{"compound": "the gas-phase ion-pair formation e⁻ + HOCl → ClO⁺ + H⁻ + e⁻", "method": "CCSD(T)//ωB97X-D3(BJ)", "remark": "not checked against measurements", "Eth (thermochemical, 0 K) [eV]": 14.12}
{"compound": "electron-impact ion-pair formation from gas-phase TeO(OH) giving Te(OH)⁺ and O⁻", "method": "ωB97M-V//ωB97X-D3(BJ)", "remark": "not checked against measurements", "Eth (thermochemical, 0 K) [eV]": 10.84}
{"compound": "the gas-phase dissociative electron attachment e⁻ + ZnMeBr → ZnBr + CH3⁻", "method": "PBE0-D3(BJ)//ωB97X-D3(BJ)", "remark": "not checked against measurements", "Eth (thermochemical, 0 K) [eV]": 3.11}
{"compound": "gas-phase dissociative ionization e⁻ + AlH(SiMe3) → Al(SiMe3)⁺ + H + 2 e⁻", "method": "CCSD(T)//ωB97X-D3(BJ)", "remark": "not checked against measurements", "Eth (thermochemical, 0 K) [eV]": 8.93}
{"compound": "Ta⁻ + SH channel in DEA to Ta(SH) in the gas phase", "method": "B2GP-PLYP-D3(BJ)//ωB97X-D3(BJ)", "remark": "not checked against measurements; a ground state's spin is unsure; spin-contaminated; an atom's spin-orbit lowering may be too small", "Eth (thermochemical, 0 K) [eV]": 3.49}
{"compound": "electron-impact ion-pair formation from gas-phase CHF2O giving COF2⁺ and H⁻", "system": "parent molecule: difluoromethoxy radical", "method": "r²SCAN-D4//ωB97X-D3(BJ)", "remark": "not checked against measurements", "Eth (thermochemical, 0 K) [eV]": 12.24}
{"compound": "gas-phase electron-impact dissociative ionization e + SnF(OH) → SnF⁺ + OH + 2e", "method": "B2GP-PLYP-D3(BJ)//ωB97X-D3(BJ)", "remark": "not checked against measurements", "Eth (thermochemical, 0 K) [eV]": 11.34}
{"compound": "gas-phase reaction e + HfFCl2 → HfCl2 + F⁺ + 2e", "method": "ωB97M-V//ωB97X-D3(BJ)", "remark": "not checked against measurements", "Eth (thermochemical, 0 K) [eV]": 24.07}
{"compound": "electron attachment to an isolated Ni(CO)(PF3) molecule with dissociation into neutral Ni(CO) and the PF3⁻ anion", "method": "ωB97M-V//ωB97X-D3(BJ)", "remark": "not checked against measurements", "Eth (thermochemical, 0 K) [eV]": 1.89}
{"compound": "gas-phase electron-impact dissociative ionization e + Pt(CO)2(NH3) → Pt(CO)(NH3)⁺ + CO + 2e", "method": "PBE0-D3(BJ)//ωB97X-D3(BJ)", "remark": "not checked against measurements", "Eth (thermochemical, 0 K) [eV]": 8.61}
{"compound": "reaction ZnH(OH)(g) + e⁻ → Zn(OH)(g) + H⁻(g)", "method": "B2GP-PLYP-D3(BJ)//ωB97X-D3(BJ)", "remark": "not checked against measurements", "Eth (thermochemical, 0 K) [eV]": 2.86}
{"compound": "gas-phase dissociative electron attachment e⁻ + NtBu → tBu⁻ + N", "system": "parent molecule: tert-butylnitrene", "method": "PBE0-D3(BJ)//ωB97X-D3(BJ)", "remark": "not checked against measurements", "Eth (thermochemical, 0 K) [eV]": 3.35}
{"compound": "electron attachment to an isolated PH2(CF3) molecule with dissociation into neutral PH2 and the CF3⁻ anion", "method": "ωB97M-V//ωB97X-D3(BJ)", "remark": "not checked against measurements", "Eth (thermochemical, 0 K) [eV]": 1.33}
{"compound": "electron-induced gas-phase heterolysis of CF3CH2OH to CF3CH2⁺ and OH⁻ with rearrangement of the cation", "system": "parent molecule: 2,2,2-trifluoroethanol", "method": "ωB97M-V//ωB97X-D3(BJ)", "remark": "not checked against measurements", "Eth (thermochemical, 0 K) [eV]": 11.19}
{"compound": "gas-phase dissociative electron attachment e⁻ + TiCp2Me2 → TiCp2Me⁻ + CH3", "method": "ωB97M-V//ωB97X-D3(BJ)", "remark": "not checked against measurements", "Eth (thermochemical, 0 K) [eV]": 1.27}
{"compound": "B(OH)⁺ + O + 2e⁻ channel in electron ionization of gaseous BO(OH)", "method": "r²SCAN-D4//ωB97X-D3(BJ)", "remark": "not checked against measurements", "Eth (thermochemical, 0 K) [eV]": 17.21}